| crystal | space group | case | functional | remark | result |
|---|---|---|---|---|---|
| Na3Ca2TaO6 | Fddd | temperature: 300 K | DFT-r2SCAN | - | phononic part of the thermal conductivity for heat flow along the crystallographic a axis 4.6 W m⁻¹ K⁻¹; lattice thermal conductivity along the b axis 4.5 W m⁻¹ K⁻¹; κ_lat (c axis) 4.4 W m⁻¹ K⁻¹ |
| SrSbO2Cl | Cmcm | at 600 K | DFT-r2SCAN | - | phononic part of the thermal conductivity for heat flow along the crystallographic a axis 1.8 W m⁻¹ K⁻¹; lattice thermal conductivity along the b axis 0.87 W m⁻¹ K⁻¹; κ_lat (c axis) 4.3 W m⁻¹ K⁻¹ |
| Ca2Al2O5 | Fmmm | temperature: 300 K | DFT-r2SCAN | - | phononic part of the thermal conductivity for heat flow along the crystallographic a axis 6.2 W m⁻¹ K⁻¹; lattice thermal conductivity along the b axis 5.2 W m⁻¹ K⁻¹; κ_lat (c axis) 5.5 W m⁻¹ K⁻¹ |
| CuMg2(AsO4)2 | P-1 | temperature: 300 K | DFT-r2SCAN | - | phononic part of the thermal conductivity for heat flow along the crystallographic a axis 14 W m⁻¹ K⁻¹; lattice thermal conductivity along the b axis 11 W m⁻¹ K⁻¹; κ_lat (c axis) 9.8 W m⁻¹ K⁻¹ |
| YIn(BO3)2 | R-3 | temperature: 300 K | DFT-r2SCAN | - | phononic part of the thermal conductivity for heat flow along the crystallographic a axis 11 W m⁻¹ K⁻¹; lattice thermal conductivity along the b axis 11 W m⁻¹ K⁻¹; κ_lat (c axis) 9.4 W m⁻¹ K⁻¹ |
| ordered GaSb0.5P0.5 | I-42d | temperature: 600 K | DFT-r2SCAN | - | lattice component of thermal conductivity (κ_l) 12 W m⁻¹ K⁻¹; lattice thermal conductivity without isotope scattering 12 W m⁻¹ K⁻¹; lattice thermal conductivity at a grain size of 100 nm 5.3 W m⁻¹ K⁻¹; lattice thermal diffusivity α_L 7.1 mm²/s; C_V 1.68 MJ/(m³ K); C_v-weighted anharmonic phonon linewidth as % of frequency 1.2 |
| Zn3BeS4 | P-43m | temperature: 600 K | DFT-r2SCAN | - | lattice component of thermal conductivity (κ_l) 7.8 W m⁻¹ K⁻¹; lattice thermal conductivity without isotope scattering 8.1 W m⁻¹ K⁻¹; lattice thermal conductivity at a grain size of 100 nm 4.3 W m⁻¹ K⁻¹; lattice thermal diffusivity α_L 3.6 mm²/s; C_V 2.19 MJ/(m³ K); C_v-weighted anharmonic phonon linewidth as % of frequency 2.1 |
| Ba3MgIr2O9 | P-3m1 | at 600 K | DFT-r2SCAN | metallic, and in good metals electrons carry most of the heat; the lattice part leaves out scattering by electrons, so may be too high | lattice component of thermal conductivity (κ_l) 3.1 W m⁻¹ K⁻¹; lattice thermal conductivity without isotope scattering 3.1 W m⁻¹ K⁻¹; lattice thermal conductivity at a grain size of 100 nm 2.5 W m⁻¹ K⁻¹; lattice thermal diffusivity α_L 1.0 mm²/s; C_V 2.98 MJ/(m³ K); C_v-weighted anharmonic phonon linewidth as % of frequency 5.1 |